Computed values

When the (110) surface of ScIrBi (F-43m) (9.0 Å film) is calculated with r²SCAN, the density of states within about 0.2 eV of the Fermi level is 0.720 states/eV per atom. We ran r²SCAN on P substituting for In in CuAu-ordered CuInS2 (P-4m2) (1 in 8) and found that its calculated widest gap near the Fermi level is 0.658 eV and its calculated gap between filled and empty levels is 0.658 eV. Experimentally, undoped CuInS2 (chalcopyrite, I-42d) has a band gap of 1.53 eV.